crystal & space group & method & result \\
\hline
ytterbium rhodium fluoride (YbRhF6) & Fm-3m & DFT (r2SCAN) & electrons per atom (filled shells, Yb 5d) 0.9; band centre from the valence band top (filled shells, Yb 5d) -4.62 eV; electrons per atom (filled shells, Yb 4f) 13; band centre from the valence band top (filled shells, Yb 4f) -1.85 eV; electrons per atom (filled shells, Rh 4d) 7.0; band centre from the valence band top (filled shells, Rh 4d) -1.86 eV \\
L10 MnPd & P4/mmm & DFT (r2SCAN) & electrons per atom (filled shells, Mn 3d) 5.4; band centre from the Fermi level (filled shells, Mn 3d) -3.96 eV; electrons per atom (filled shells, Pd 4d) 9.4; band centre from the Fermi level (filled shells, Pd 4d) -3.86 eV \\
Tl5AsTe & P21/m & r²SCAN+rVV10 & electrons per atom (filled shells, Tl 6s) 1.7; band centre from the Fermi level (filled shells, Tl 6s) -5.60 eV; electrons per atom (filled shells, Tl 6p) 1.3; electrons per atom (filled shells, As 4s) 1.6; band centre from the Fermi level (filled shells, As 4s) -10.21 eV; electrons per atom (filled shells, As 4p) 3.6 \\
Y3Zr3IrTe2 & P-62m & DFT (r2SCAN) & electrons per atom (filled shells, Te 5s) 1.6; band centre from the Fermi level (filled shells, Te 5s) -12.66 eV; electrons per atom (filled shells, Te 5p) 4.4; band centre from the Fermi level (filled shells, Te 5p) -4.50 eV \\
Sr-Ag-Zn-Ga compound Sr2Ag4Zn3Ga & P-4m2 & DFT (r2SCAN) & electrons per atom (filled shells, Ga 4p) 3.0; band centre from the Fermi level (filled shells, Ga 4p) -2.28 eV \\
HfZr2TiO & P4/mmm & DFT (r2SCAN) & electrons per atom (filled shells, O 2p) 4.9; band centre from the Fermi level (filled shells, O 2p) -7.08 eV \\
Na2SnGe2O6(OH)2 & P-1 & DFT (r2SCAN) & electrons per atom (filled shells, Ge 4p) 1.0; band centre from the valence band top (filled shells, Ge 4p) -3.88 eV; electrons per atom (filled shells, O 2p) 5.1; band centre from the valence band top (filled shells, O 2p) -2.08 eV; electrons per atom (filled shells, H 1s) 0.3; band centre from the valence band top (filled shells, H 1s) -4.82 eV \\
Hf-Rh-Cu compound Hf3Rh2Cu & P4/mmm & DFT (r2SCAN) & electrons per atom (filled shells, Hf 5d) 3.0; band centre from the Fermi level (filled shells, Hf 5d) -2.90 eV; electrons per atom (filled shells, Rh 4d) 8.3; band centre from the Fermi level (filled shells, Rh 4d) -3.42 eV; electrons per atom (filled shells, Cu 3d) 9.6; band centre from the Fermi level (filled shells, Cu 3d) -3.48 eV \\
magnesium aluminum telluride (MgAl2Te4) & I-4 & r²SCAN+rVV10 & electrons per atom (filled shells, Al 3p) 1.8; electrons per atom (filled shells, Te 5s) 1.7; band centre from the valence band top (filled shells, Te 5s) -10.50 eV; electrons per atom (filled shells, Te 5p) 4.6; band centre from the valence band top (filled shells, Te 5p) -1.84 eV \\
Sm2AlGe3 & Pnma & DFT (r2SCAN) & electrons per atom (filled shells, Ge 4p) 2.9; band centre from the Fermi level (filled shells, Ge 4p) -3.05 eV \\
V-W-Mo compound V3WMo8 & Immm & DFT (r2SCAN) & electrons per atom (filled shells, V 3d) 3.8; band centre from the Fermi level (filled shells, V 3d) -1.88 eV; electrons per atom (filled shells, W 5d) 4.9; band centre from the Fermi level (filled shells, W 5d) -2.94 eV; electrons per atom (filled shells, Mo 4d) 5.2; band centre from the Fermi level (filled shells, Mo 4d) -2.62 eV \\
palladium platinum telluride (Pd2PtTe6) & C2/m & r²SCAN+rVV10 & electrons per atom (filled shells, Te 5p) 4.1; band centre from the Fermi level (filled shells, Te 5p) -3.26 eV \\
lanthanum silver gallium germanide (La3AgGa3Ge2) & P-62m & DFT (r2SCAN) & electrons per atom (filled shells, Ge 4p) 2.7; band centre from the Fermi level (filled shells, Ge 4p) -2.27 eV \\
lanthanum platinum tin boride (La2Pt6SnB) & R-3m & DFT (r2SCAN) & electrons per atom (filled shells, Sn 5s) 1.3; band centre from the Fermi level (filled shells, Sn 5s) -8.83 eV; electrons per atom (filled shells, Sn 5p) 2.8; band centre from the Fermi level (filled shells, Sn 5p) -3.92 eV; electrons per atom (filled shells, B 2p) 2.7; band centre from the Fermi level (filled shells, B 2p) -5.61 eV \\
Y4BiSb2Se & P2/m & r²SCAN+rVV10 & electrons per atom (filled shells, Y 4d) 2.0; electrons per atom (filled shells, Bi 6s) 1.6; band centre from the Fermi level (filled shells, Bi 6s) -11.46 eV; electrons per atom (filled shells, Bi 6p) 3.9; band centre from the Fermi level (filled shells, Bi 6p) -2.79 eV; electrons per atom (filled shells, Sb 5s) 1.5 \\
Y-Au-Ga compound YAu3Ga2 & C2/m & DFT (r2SCAN) & electrons per atom (filled shells, Y 4d) 2.1; band centre from the Fermi level (filled shells, Y 4d) -2.99 eV; electrons per atom (filled shells, Au 5d) 9.6; band centre from the Fermi level (filled shells, Au 5d) -5.03 eV; electrons per atom (filled shells, Ga 4s) 1.3; band centre from the Fermi level (filled shells, Ga 4s) -6.85 eV \\